Computed values

When a neutral interstitial N atom in orthorhombic TaNb$_{2}$WP$_{4}$ [No. 25] (32-atom cell, μ$_{i}$ = μ$_{i}$(pure element)) is calculated with r2SCAN, the formation energy is 1.7 eV.
When triclinic ordered Ba$_{2}$InTe$_{2.5}$Se$_{1.5}$ [No. 1] is calculated with r2SCAN, the density is 5.415 g cm⁻³, the mean NN distance is 2.921 Å, the a-axis length is 6.628 Å, the cell parameter along the b axis is 8.194 Å, the c-axis lattice parameter is 9.804 Å and the nearest-neighbor distance averaged over Te atoms is 2.786 Å.
When a (10-10)-oriented surface of trigonal LaVN$_{2}$ [No. 152] (thickness t = 6.4 Å) is calculated with PET-OMat-S (machine-learned potential), the surface energy σ is 1.3 J/m2.
When tetragonal WFe$_{2}$Ni [No. 119] is calculated with SevenNet-l3i5 (machine-learned potential), the polycrystalline shear modulus in the Voigt-Reuss-Hill approximation is 83.52 GPa, the Hill Young's modulus E$_{H}$ is 228.2 GPa, the C11 is 308.1 GPa, the C12 is 260.2 GPa, the C13 is 265.9 GPa and the C33 is 389.0 GPa.
We ran r2SCAN on a neutral interstitial He atom in trigonal CoNi$_{2}$Ga$_{6}$ [No. 164] (simulation box of 36 atoms) (remark: doubtful: the cell's symmetry or starting geometry may have kept it from a lower structure) and found that its maximum atomic displacement in the host lattice is 2.041 Å.
When an Au-for-Ti substitution in monoclinic Ti$_{3}$AlC [No. 12] (1/21 substitution) is calculated with SG4 (remark: doubtful: it includes the strain energy of another functional's geometry), the ΔE$_{sub}$ is 2.1 eV.
When a neutral missing Te atom in monoclinic Li$_{3}$HTeO$_{4}$ [No. 11] (36-atom cell, μ$_{i}$ = μ$_{i}$(pure element)) is calculated with HSE06+D3(BJ) (remark: doubtful: it includes the strain energy of another functional's geometry), the formation energy is 7.7 eV.
When a Na-for-K substitution in rhombohedral potassium bisulfide (KHS) [No. 160] (1/12 substitution) is calculated with PBEsol, the calculated largest energy gap near the Fermi level is 3.138 eV and the calculated occupied-unoccupied gap is 3.138 eV.
When a (010)-oriented surface of monoclinic YPt$_{2}$In [No. 11] (thickness t = 4.4 Å) is calculated with HSE06 (remark: doubtful), the near-Fermi-level density of states (DOS, window half-width ≈ 0.2 eV) is 0.358 states/eV per atom.
We ran HISS on monoclinic Hf$_{2}$Zr$_{2}$SnS$_{10}$ [No. 12] and found that its effective mass of electrons is 0.63 m₀.
We ran r2SCAN on a neutral interstitial O atom in orthorhombic Ga$_{6}$NP$_{5}$ [No. 21] (24-atom cell, μ$_{i}$ = μ$_{i}$(pure element)) and found that its formation energy is -1.3 eV.
We ran MS1 on a neutral B interstitial in Ba3Mg4Au4 [Immm] (33-atom cell) and found that its near-Fermi-level density of states (DOS, window half-width ≈ 0.4 eV) is 0.545 states/eV per atom.